First-principles data

| compound | case | method | remark | ⁶⁷Zn isotropic hf coupling [MHz] | zinc-67 principal hyperfine parameter A of smallest magnitude [MHz] | ⁶⁷Zn HFC tensor principal value of intermediate magnitude [MHz] | largest-magnitude principal component of the zinc-67 hyperfine interaction [MHz] |
|---|---|---|---|---|---|---|---|
| non-crystalline Ga-Zn oxide of metal composition Ga:Zn = 1:5 | Zn atom (neighbours O at 1.93, 1.96 and 2.06 Å; nearest metal Ga at 2.71 Å; 1.96 Å from the defect) at an O vacancy holding one H (charge 0; as H on metal; the missing O was bonded to 1 Ga and 3 Zn; nearest metals Ga at 1.6 Å, Zn at 2.0 Å, Zn at 2.1 Å, Zn at 2.8 Å and Ga at 3.2 Å) | HSE06 on r2SCAN geometries | not checked against measurements; a learned potential made the glass; the isotropic part lacks core polarization; this form is never the stable one in HSE06 | 295 | 284 | 286 | 315 |
| non-crystalline Ga-Zn oxide of metal composition Ga:Zn = 1:1 | Zn atom (neighbours O at 1.88, 1.94 and 2.04 Å; H at 1.68 Å; nearest metal Zn at 2.76 Å; 1.68 Å from the defect) at an O vacancy holding one H (charge 0; as H on metal; the missing O was bonded to 2 Ga and 1 Zn; nearest metals Ga at 1.6 Å, Ga at 2.0 Å, Zn at 2.2 Å, Ga at 3.3 Å and Ga at 3.5 Å) | HSE06 on r2SCAN geometries | not checked against measurements; a learned potential made the glass; it may ionize in a larger cell; the isotropic part lacks core polarization; this form is never the stable one in HSE06 | 60.1 | 55.9 | 57.1 | 67.2 |
| non-crystalline Ga-Zn oxide of metal composition Ga:Zn = 1:2 | Zn atom (neighbours O at 1.93, 1.97, 2.07 and 2.07 Å; nearest metal Ga at 2.87 Å; 1.84 Å from the defect) at an O vacancy (charge +1; the missing O was bonded to 2 Ga and 1 Zn; nearest metals Zn at 1.8 Å, Ga at 1.9 Å, Ga at 2.3 Å, Zn at 2.8 Å and Ga at 3.4 Å) | HSE06 on r2SCAN geometries | not checked against measurements; a learned potential made the glass; it may ionize in a larger cell; the isotropic part lacks core polarization; this form is never the stable one in HSE06 | 39.5 | 36.3 | 38.7 | 43.4 |
| amorphous InGaZnO4 | Zn atom (neighbours O at 1.89, 1.93 and 1.99 Å; nearest metal Ga at 2.91 Å; 2.24 Å from the defect) at an O vacancy (charge +1; the missing O was bonded to 2 In, 1 Ga and 1 Zn; nearest metals In at 2.0 Å, Zn at 2.2 Å, Ga at 2.3 Å, In at 2.8 Å and Zn at 3.2 Å) | HSE06 on r2SCAN geometries | not checked against measurements; a learned potential made the glass; it may ionize in a larger cell; the isotropic part lacks core polarization; this form is never the stable one in HSE06 | 61.8 | 56.0 | 58.1 | 71.2 |
| a-In–Ga–Zn–O with cation ratio In:Ga:Zn = 1:3:6 | Zn atom (neighbours O at 1.88, 1.93 and 2.00 Å; nearest metal Zn at 2.63 Å; 1.56 Å from the defect) at an O vacancy holding one H (charge 0; as H on metal; the missing O was bonded to 1 Ga and 3 Zn; nearest metals Zn at 1.6 Å, Zn at 1.7 Å, Zn at 1.8 Å, Zn at 3.5 Å and Zn at 3.5 Å) | LAK on r2SCAN geometries | not checked against measurements; a learned potential made the glass; the isotropic part lacks core polarization; this form is never the stable one in HSE06 | 44.9 | 31.8 | 40.6 | 62.2 |
| a-In–Ga–Zn–O with cation ratio In:Ga:Zn = 1:1:4 | Zn atom (neighbours O at 1.94, 1.99 and 2.09 Å; H at 1.80 and 1.95 Å; nearest metal Zn at 2.96 Å; 1.8 Å from the defect) at an O vacancy holding two H (charge +1; as two H on metals; the missing O was bonded to 2 In and 2 Zn; nearest metals Zn at 2.0 Å, In at 2.0 Å, Zn at 2.2 Å, In at 2.9 Å and Ga at 3.0 Å) | r2SCAN | a learned potential made the glass; the structure isn't a minimum in HSE06; the isotropic part lacks core polarization; this form is never the stable one in HSE06 | -32.1 | -21.0 | -31.2 | -43.9 |
| a-In–Ga–Zn–O with cation ratio In:Ga:Zn = 1:1:2 | Zn atom (neighbours O at 1.94, 1.95 and 1.99 Å; nearest metal Ga at 2.94 Å; 1.75 Å from the defect) with the most spin in its sphere at an O vacancy (charge +1; the missing O was bonded to 1 In and 2 Zn; nearest metals Zn at 1.7 Å, Zn at 2.2 Å, In at 2.2 Å, Zn at 2.8 Å and In at 3.2 Å) | HSE06 on r2SCAN geometries | not checked against measurements; a learned potential made the glass; it may ionize in a larger cell; the isotropic part lacks core polarization; this form is never the stable one in HSE06 | 292 | 283 | 285 | 308 |